DFT results

## trigonal TeAsBr (P3m1)
vdW-DF-cx results
lowest zone-centre optic mode frequency (negative when imaginary): 87.73 cm-1

## monoclinic Cu₂ZnSnS₃Se (Cc)
MACE-MPA-0 (machine-learned potential) results
lowest zone-centre optic mode frequency (negative when imaginary): 47.30 cm-1

## ZrTiPt2Pd4 (P4/mmm)
SevenNet-0 (machine-learned potential) results
lowest zone-centre optic mode frequency (negative when imaginary): 47.23 cm-1

## MgCu2-type LaAl₂
MACE-MPA-0 (machine-learned potential) results
lowest zone-centre optic mode frequency (negative when imaginary): 84.70 cm-1

## trigonal SrScAg₂Ga₂ (P-3m1)
HSE06 results
lowest zone-centre optic mode frequency (negative when imaginary): 69.04 cm-1

## Zr3TaC2N2 (R-3m)
PET-OMat-S (machine-learned potential) results
lowest zone-centre optic mode frequency (negative when imaginary): 105.9 cm-1

## tetragonal BaSb₇O₉ (P4/mmm)
PET-OMAD-S (machine-learned potential) results
lowest zone-centre optic mode frequency (negative when imaginary): -271.7 cm-1

## trigonal Co₂AlIn (P-3m1)
MACE-MPA-0 (machine-learned potential) results
lowest zone-centre optic mode frequency (negative when imaginary): 83.41 cm-1

## tetragonal Zr₈Ru₃Zn (P4/mmm)
MACE-MPA-0 (machine-learned potential) results
lowest zone-centre optic mode frequency (negative when imaginary): 37.02 cm-1

## rhombohedral HgZn₃S₂Se₂ (R3m)
Stillinger-Weber (force field) results
lowest zone-centre optic mode frequency (negative when imaginary): 44.63 cm-1

## orthorhombic HfRhP (Pnma)
PET-OMat-S (machine-learned potential) results
lowest zone-centre optic mode frequency (negative when imaginary): 105.0 cm-1

## Ga4PAsSb2 (I-42m)
PET-OMat-S (machine-learned potential) results
lowest zone-centre optic mode frequency (negative when imaginary): 51.98 cm-1

## triclinic InPS₂Se₂ (P1)
PET-OMat-S (machine-learned potential) results
lowest zone-centre optic mode frequency (negative when imaginary): 50.79 cm-1

## rhombohedral CoCu₂In₄ (R-3m)
SevenNet-0 (machine-learned potential) results
lowest zone-centre optic mode frequency (negative when imaginary): 15.91 cm-1

## rhombohedral Ba₄Pd₄Li₃CdZn₄ (R3m)
PET-OMat-S (machine-learned potential) results
lowest zone-centre optic mode frequency (negative when imaginary): 43.52 cm-1

## LaGa2 (P6/mmm), -1% uniaxial strain along [1-100]
HSE06 results
lowest zone-centre optic mode frequency (negative when imaginary): 63.33 cm-1

## hexagonal HfTiAl (P6₃/mmc)
PBEsol results
lowest zone-centre optic mode frequency (negative when imaginary): 67.20 cm-1

## trigonal RuAl₄Ni₅ (P3m1)
PET-OMat-S (machine-learned potential) results
lowest zone-centre optic mode frequency (negative when imaginary): 31.89 cm-1

## monoclinic C₁₂H₈AgN₅O₃ (C2), under an applied pressure of 4 GPa
rVV10 results
lowest zone-centre optic mode frequency (negative when imaginary): 20.40 cm-1

## Cd5SnSTeSe4 (Cm)
MACE-MPA-0 (machine-learned potential) results
lowest zone-centre optic mode frequency (negative when imaginary): -41.85 cm-1

## rhombohedral Co₄Cu (R-3m)
EAM (force field) results
lowest zone-centre optic mode frequency (negative when imaginary): 72.48 cm-1

## BiAuF6 (Fm-3m)
MACE-MPA-0 (machine-learned potential) results
lowest zone-centre optic mode frequency (negative when imaginary): 45.70 cm-1

## hexagonal Hf₆RhIn₂ (P-62m)
SevenNet-0 (machine-learned potential) results
lowest zone-centre optic mode frequency (negative when imaginary): 40.74 cm-1

## tetragonal Nb₂TaAu₂ (I4/mmm)
HSE06 results
lowest zone-centre optic mode frequency (negative when imaginary): 97.44 cm-1

## hexagonal Sn₄AlC₂Se (P-6m2)
PET-MAD-S 1.6 (machine-learned potential) results
lowest zone-centre optic mode frequency (negative when imaginary): 13.34 cm-1

## rhombohedral Pb₄ZnS₄Se (R3m)
MACE-MPA-0 (machine-learned potential) results
lowest zone-centre optic mode frequency (negative when imaginary): -41.11 cm-1

## tetragonal CaC₂ (I4/mmm), under an applied pressure of 8 GPa
PBEsol results
lowest zone-centre optic mode frequency (negative when imaginary): 298.0 cm-1
average high-frequency dielectric constant: 4.636
long-wavelength refractive index n∞ averaged over polarisation directions: 2.153
expt.: CaC2 (I4/mmm) at ambient pressure: refractive index = 1.75

## rhombohedral Cd₂Zn₂STe₃ (R3m)
Stillinger-Weber (force field) results
lowest zone-centre optic mode frequency (negative when imaginary): 38.72 cm-1

## tetragonal FeGaAl (I4mm)
PET-OMat-S (machine-learned potential) results
lowest zone-centre optic mode frequency (negative when imaginary): 198.3 cm-1

## monoclinic K₃MgZn₂Sb₃O₁₂ (C2)
SevenNet-l3i5 (machine-learned potential) results
lowest zone-centre optic mode frequency (negative when imaginary): 37.59 cm-1

## rhombohedral Al₆NAs₅ (R3)
PBEsol results
lowest zone-centre optic mode frequency (negative when imaginary): 73.39 cm-1

## tetragonal Sc₄ZrCd₅ (P4/mmm)
HSE06 results
lowest zone-centre optic mode frequency (negative when imaginary): 57.57 cm-1